Computed values

hexagonal La2O3 (space group P-3m1), Vac_O-Y_La associate, in its lowest form at each charge by DD-r²SCAN (remark: the supercell may bias an open shell's anisotropy; not checked against measurements) -> P_min (q = +1, EF at VBM), lowest principal value of the elastic dipole tensor Pij (P > 0 for expansion) -2.6 eV, intermediate principal value of the elastic dipole tensor (positive = expansive) for charge state +1, Fermi level at the VBM -1.7 eV, largest principal value of the elastic dipole tensor in charge state +1 with the Fermi level at the VBM (positive for lattice expansion) -1.3 eV
CoH(PF3)4 adsorbed on the PF3-precovered (2.6 nm⁻²), Co/Si-terminated CoSi(100) surface, 1.56 nm² cell by rev-vdW-DF2 -> longest cobalt-phosphorus bond length in the adsorbate 2.08 Å, longest fluorine-phosphorus bond length in the adsorbate 1.59 Å, d(Co–H) in the adsorbate 1.51 Å
amorphous In-Zn oxide (In:Zn = 1:3), In atom (with a share of the trapped electrons; neighbours O at 2.20, 2.28, 2.29, 2.30 and 2.47 Å; nearest metal Zn at 2.68 Å; 2.16 Å from the defect) at an O vacancy holding one H (charge -1; as H on metal; the missing O was bonded to 1 In and 3 Zn; nearest metals Zn at 1.9 Å, Zn at 2.0 Å, Zn at 2.1 Å, In at 2.2 Å and Zn at 3.1 Å) by HSE06 on r²SCAN geometries (remark: such values missed their lab check, which had only other elements; a learned potential made the glass; it may ionize in a larger cell; metals trap two of the electrons, and in HSE06 such forms are almost never as stable as charge +1) -> ¹¹⁵In nuclear quadrupole coupling constant (C_Q) -268 MHz, η (EFG) 0.55
a single Ag adatom at a B step (with a triangular microfacet) of Ru(0001) by RPBE (remark: the same calculation in r2SCAN+rVV10 missed its lab check on barriers) -> terrace hopping barrier, upper terrace 0.059 eV, hop barrier for an adatom attached at the step's foot, moving along the step 0.319 eV, hopping barrier for interlayer transport down the step, measured from the upper-edge site 0.433 eV, Ehrlich–Schwoebel barrier for hopping (step-descent saddle energy minus terrace saddle energy) 0.420 eV
the reaction N2H4* → 2 NH2* on Ir(111) precovered with 7.8 F per nm², 1.03 nm² cell by harmonic transition-state theory on optB88-vdW//rev-vdW-DF2 (remark: the same calculation in rev-vdW-DF2 missed its lab check on clean surfaces' barriers; any barrier to entering the layer is left out) -> log10 of the reactive sticking probability at 300 °C, assuming no blocking by the layer 0.0
GaAs, O_As-Be_Ga associate, charge -1, spin 1/2, about Cs symmetry, nucleus: Ga with 3 As at 2.46 Å, with the most spin by DD-PBE0 on HSE06 geometries (remark: this charge is never the stable one) -> atomic spin population (Voronoi partitioning) 0.358 electrons
MnCl2(10-14), reaction Mn* + PEt3(g) → Mn(PEt3)* at a top Mn atom (originally bonded to 5 Cl), 1.58 nm² cell by ωB97M-V//r²SCAN+rVV10 (remark: not checked against measurements) -> reaction energy for uptake of the ligand -1.48 eV
clean Si(001)-2×1, strained by +3.0% in its plane, neutral Te atom on Si's site, 2.51 nm² cell by rev-vdW-DF2//r²SCAN+rVV10 (remark: r2SCAN+rVV10 missed its lab check; includes a rearrangement of the surface; its electronic state is in doubt) -> energy change on moving the atom from the ninth layer to the top layer -2.82 eV, segregation energy from layer 9 to layer 2, negative if favorable -1.15 eV, energy change on moving the atom from the ninth to the fourth layer, beneath a dimer row -1.42 eV
monoclinic ZrO2 (space group P21/c), Tc_Zr center, net spin 2 μB at charge -3 and 1 μB at charge -4, in a metastable form at charge -4 by DD-r²SCAN (remark: one charge is never the lowest (negative U); the spin is unsure; such barriers missed their lab check, and real ones can be far lower) -> ΔEb for electron capture, q = -3 (classical, from potential energy curves along the configuration coordinate) 0.25 eV
reactant-side complex (gas-phase ligand exchange, NbH2Cl3 + AlH3 → NbH3Cl2 + AlH2Cl), singlet by PBE0-D3(BJ)//ωB97X-D3(BJ) (remark: not checked against measurements) -> enthalpy relative to the separated reactants at 298 K -143.1 kJ mol⁻¹
amorphous InGaZnO4 (cooled at 3 K/ps), O atom (neighbours Ga at 1.85 Å (which has 4 O), Ga at 1.90 Å (3 O), In at 2.16 Å (5 O); 2.93 Å from the defect) at an O vacancy (charge 0; the missing O was bonded to 1 In, 1 Ga and 1 Zn; nearest metals Ga at 1.6 Å, Zn at 1.6 Å, In at 1.9 Å, Ga at 3.5 Å and Ga at 3.6 Å) by DFT-r2SCAN (remark: such values missed their lab check; a learned potential made the glass) -> ¹⁷O quadrupole coupling constant (C_Q) 5.65 MHz, η (EFG) 0.55
reaction Si2H6* → 2 SiH3* on Si-terminated IrSi(011) (axes b < a < c) precovered with 5.1 F per nm², 1.57 nm² cell by harmonic transition-state theory on optB88-vdW//rev-vdW-DF2 (remark: the same calculation in rev-vdW-DF2 missed its lab check on clean surfaces' barriers; an adsorbed state may be short-lived; it may split as it lands; only an estimate, as no saddle converged; further bonds break past the saddle) -> log10(kf/s⁻¹) at 200 °C 5.0, log10(kf/s⁻¹) at 300 °C 6.3, log10(kf/s⁻¹) at 400 °C 7.3